Computed values

AuGeP (C2) | DFT (r2SCAN) | nearest-neighbour spacing d(P–P): 2.22 Å | shortest Ge–P bond length: 2.36 Å | shortest Au–P bond length: 2.42 Å
ZrRuSi (Pnma) | DFT (r2SCAN) (remark: metallic, and in good metals electrons carry most of the heat) | B/G ratio: 2.12 | longitudinal sound velocity: 6.44 km s⁻¹ | shear wave velocity: 3.46 km s⁻¹ | average speed of sound: 3.87 km s⁻¹ | Debye temperature TD: 456 K | minimum lattice thermal conductivity κ_min: 1.2 W/mK
NaSn2 (C2/m) | hybrid DFT (HSE06) | calculated E_gap: 0.15 eV
Ba2SnGeN (P21/m) | r2SCAN+rVV10 | bare Drude plasma energy: 2.28 eV | lowest of the three principal unscreened plasma energies: 0.91 eV | lowest plasmon excitation energy: 10.54 eV | interband absorption onset energy: 0.38 eV | total solar absorptance of an opaque surface: 65 % | daylight transmittance of a 10 nm film: 41 %
VWMo6 (Cmmm) | DFT (r2SCAN) | nearest-neighbour spacing d(Mo–Mo): 2.69 Å | shortest V–Mo bond length: 2.70 Å | shortest W–Mo bond length: 2.71 Å
La2Ir5Ga2 (R-3m) | DFT (r2SCAN) | g(EF): 0.59 per eV per atom
YCu2Sn2 (C2/m) | DFT (r2SCAN) | nearest-neighbour spacing d(Cu–Cu): 2.52 Å | shortest Cu–Sn bond length: 2.56 Å | shortest Y–Cu bond length: 3.15 Å
CsRbCl2F2 (I4mm) | DFT (r2SCAN) | basal-plane hole effective mass: 3.5 m0